Computed values

| compound | symmetry | case | theory | Curie-Weiss temperature from energy mapping [K] |
|---|---|---|---|---|
| K3MoAsF5 | P-1 | transition: Néel | r²SCAN+U fit to orders | -267 |